Simulation summary

Q: What does HSE06 on r2SCAN+rVV10 geometries give for a substrate-free ZrO2 film with a thickness of 6 cation layers, cut parallel to the (010) plane of the polar Pca21 crystal (polar along c, peroxide formed by adding 2 O to each face of the 27 Å² cell) (remark: not checked against measurements; the bare film is only metastable)?
A: The energy change from the bare film (per O added as a peroxide, taking up O2, negative if favorable) is 0.258 eV and the change in ionisation energy from the bare film (from the bulk band edge, mean of both faces) is 1.83 eV.

Task: estimate the PBEsol on r2SCAN+rVV10 geometries result for a free-standing (011) film of 8 cation layers cut from polar orthorhombic (Pca21) Hf0.5Zr0.5O2 (polar axis c, Hf and Zr in alternate planes, with 1 NH3 taken up on each face per 37 Å² cell) (remark: not checked against measurements; includes the effect of the field from its faces' net charge; the bare film is only metastable; it may have no barrier to the lower form; only metastable).
Answer: energy change from the bare film (per NH3 taken up, negative if favorable) -1.196 eV